{"compound": "ordered In1.5Al0.5P", "space_group": "Ibam, no. 72", "system": "on the lattice of Na3AlP2", "method": "r2SCAN meta-GGA", "remark": "without LO-TO splitting", "top zone-centre optical mode [cm⁻¹]": 417}
{"compound": "TaNb3As4O4", "space_group": "Cm", "method": "r2SCAN meta-GGA", "remark": "without LO-TO splitting", "top zone-centre optical mode [cm⁻¹]": 775}
{"compound": "C2CsKPd", "space_group": "P3m1, no. 156", "method": "DFT (PBEsol)", "remark": "without LO-TO splitting", "top zone-centre optical mode [cm⁻¹]": 1825}
{"compound": "BaCuSn3", "space_group": "I4mm, no. 107", "system": "-0.5% biaxial strain in the (100) plane", "method": "r2SCAN meta-GGA", "remark": "without LO-TO splitting", "top zone-centre optical mode [cm⁻¹]": 169}